crystal; space group; method; remark; energy of mixing from Ba3In4O9 and Sr3In4O9 in the R32 structure [meV/atom]
Ba₂SrIn₄O₉; R32; PBEsol+D3; doubtful: the cell and its end members may not have kept one structure; 15.45